Computed values

When the band of the Hf-Cl stretch of Cl bonded to Hf (mixed with the Hf-O stretch of OH bonded to Hf and Sn; one mode per cell) at the reacting site after the step Sn-O-H* + HfCl4 → Sn-O-HfCl3* + HCl (earlier: SnCl4 binds at O-H and loses Cl as HCl, then H2O replaces the grafted group's Cl with OH, releasing HCl (three times)) on hydroxylated α-cristobalite SiO2(101) (single silanols, 4.9 OH/nm²) (lateral cell size 1.6 nm²) is calculated with PBEsol (remark: not checked against measurements; the product may have lower forms; less sure, as it couples to atoms that were held; rough, from few k-points), the infrared band strength per cell, summed over the two in-plane axes is 0.4 km/mol.